Simulation summary

half-Heusler AlLiSi
functional: r2SCAN
G: 61 GPa
Young's modulus of elasticity: 141 GPa

gamma-CuTi
functional: r2SCAN
G: 67 GPa
Young's modulus of elasticity: 174 GPa
experimental value: CuTi (amorphous): Young's modulus = 96.7 GPa (293 K)

SrBeGe [P-6m2]
functional: r2SCAN
G: 47 GPa
Young's modulus of elasticity: 110 GPa

CsAgCd2I6 [P21]
functional: r²SCAN+rVV10
G: 4 GPa
Young's modulus of elasticity: 11 GPa

NaNi2AlO6 [Cm], no spin
functional: r²SCAN+rVV10
G: 57.3 GPa
Young's modulus of elasticity: 143 GPa

alabandite (manganese monosulfide)
functional: r2SCAN
G: 47.6 GPa
Young's modulus of elasticity: 120 GPa

MnFeBeSi [F-43m], no spin
functional: r2SCAN
G: 109 GPa
Young's modulus of elasticity: 284 GPa

Zn₂Cu₂Eu₃P₄ [P3̄m1]
functional: r2SCAN
G: 52 GPa
Young's modulus of elasticity: 126 GPa

Cs₂NaBF₆ [Amm2]
functional: r2SCAN
G: 14.2 GPa
Young's modulus of elasticity: 36 GPa

K₂MgSe₂O₆ [R3̄m]
functional: r²SCAN+rVV10
G: 33 GPa
Young's modulus of elasticity: 83 GPa

CuBiSe₂ [R3̄m]
functional: r²SCAN+rVV10
G: 19 GPa
Young's modulus of elasticity: 53 GPa

CrMnNaO₄ [P2₁/m]
functional: r²SCAN+rVV10
G: 50 GPa
Young's modulus of elasticity: 127 GPa

ZnCaGe [P6̄m2]
functional: r2SCAN
G: 41 GPa
Young's modulus of elasticity: 100 GPa

AuAgGd [Imm2]
functional: r2SCAN
G: 18 GPa
Young's modulus of elasticity: 50 GPa

filled skutterudite CeFe4P12 [Im-3]
functional: r2SCAN
G: 145 GPa
Young's modulus of elasticity: 339 GPa

Lu2CrFeSi4 [Amm2], no spin
functional: r2SCAN
G: 51 GPa
Young's modulus of elasticity: 134 GPa

ordered BaW₀.₅Mo₀.₅O₃ [I4/mmm]
functional: r²SCAN+U
G: 91.5 GPa
Young's modulus of elasticity: 232 GPa

Rb2NaMnF6 [I4/mmm]
functional: r²SCAN+U
G: 26.6 GPa
Young's modulus of elasticity: 67 GPa

Pt₅Eu [P6/mmm]
functional: r2SCAN
G: 77 GPa
Young's modulus of elasticity: 204 GPa

lithium tungsten oxide (Li₂WO₄) [C2/c]
functional: r2SCAN
G: 13.7 GPa
Young's modulus of elasticity: 33 GPa

TiNaF₅ [P2₁/c]
functional: r²SCAN+rVV10
G: 15.9 GPa
Young's modulus of elasticity: 40.6 GPa

ReCsN₂S [Pbcm]
functional: r2SCAN
G: 7 GPa
Young's modulus of elasticity: 19 GPa

Bi₅Mg₇ [R3̄m]
functional: r²SCAN+rVV10
G: 11.1 GPa
Young's modulus of elasticity: 30.5 GPa

ZnAu₃ [I4/mcm]
functional: r2SCAN
G: 13 GPa
Young's modulus of elasticity: 39 GPa